Calculated properties

crystal, space group, case, method, result, measured
Heusler TiNi₂Al, -, -, PBEsol, lattice constant a 5.828 Å; ρ 6.450 g/cc; average nearest-neighbor distance 2.524 Å, "a = 5.85 Å (L2_1 (Heusler)), density 6.38 g/cm³ (DO3)"
HfZr₂TiO₈, P2, -, r²SCAN, lattice constant a 5.578 Å; lattice constant b 5.587 Å; length of lattice vector c 5.892 Å; ρ 5.501 g/cc; average nearest-neighbor distance 2.007 Å; conventional-cell β 118.1 °, -
Ge₂Si₃C₃Sn₂, P3m1, ε_biax = +1.5% in the (0001) plane, rev-vdW-DF2, lattice constant a 3.335 Å; length of lattice vector c 17.75 Å; ρ 4.887 g/cc; average nearest-neighbor distance 2.092 Å; minimum first-shell distance around Ge 2.324 Å; longest Ge–neighbour distance in the first coordination sphere 2.733 Å, -
Cd2SeTe, C222, P-4m2 order, r²SCAN, lattice constant a 6.359 Å; lattice constant b 19.07 Å; length of lattice vector c 6.329 Å; ρ 5.599 g/cc; average nearest-neighbor distance 2.719 Å, -
Ge₃SiO₈, C2/m, -1% [001] uniaxial strain, r²SCAN, lattice constant a 8.737 Å; lattice constant b 5.666 Å; length of lattice vector c 4.319 Å; ρ 5.810 g/cc; average nearest-neighbor distance 1.821 Å; minimum first-shell distance around Ge 1.853 Å, -
TcN, P63/mmc, -, PBE, lattice constant a 2.807 Å; length of lattice vector c 5.668 Å; ρ 9.612 g/cc; average nearest-neighbor distance 2.153 Å; minimum Tc–neighbor distance d_min 2.153 Å, -
Ta₅WN₆, R3, 6 GPa, PBEsol, lattice constant a 5.305 Å; length of lattice vector c 18.24 Å; ρ 13.14 g/cc; average nearest-neighbor distance 1.956 Å; average distance from the W site to its 4 nearest neighbors 2.025 Å, -
Fe₇Co₄Ni₃, P4/mmm, -1.5% [001] uniaxial strain, PBEsol, lattice constant a 2.873 Å; length of lattice vector c 18.62 Å; ρ 8.675 g/cc; average nearest-neighbor distance 2.425 Å; minimum first-shell distance around Ni 2.427 Å; longest Ni–neighbour distance in the first coordination sphere 2.873 Å, -
TaReS2Te2, P3m1, -, PBE+D3(BJ), lattice constant a 3.394 Å; length of lattice vector c 12.50 Å; ρ 9.139 g/cc; average nearest-neighbor distance 2.533 Å; minimum first-shell distance around Ta 2.463 Å; longest Ta–neighbour distance in the first coordination sphere 2.769 Å, -
CaCr3O7, Pmmn, -, PBE+U, lattice constant a 5.382 Å; lattice constant b 10.61 Å; length of lattice vector c 5.062 Å, -
GaAlPSb, R3m, ε_biax = -1.5% in the (0001) plane, PBEsol, lattice constant a 4.038 Å; length of lattice vector c 20.35 Å; ρ 4.326 g/cc; average nearest-neighbor distance 2.432 Å; minimum first-shell distance around Ga 2.437 Å; longest Ga–neighbour distance in the first coordination sphere 2.632 Å, -
YSc₄N₅, R3̄m, ε_biax = -4.5% in the (0001) plane, PBEsol, lattice constant a 3.074 Å; length of lattice vector c 40.28 Å; ρ 5.119 g/cc; average nearest-neighbor distance 2.214 Å; minimum first-shell distance around N 2.202 Å; longest N–neighbour distance in the first coordination sphere 2.316 Å, -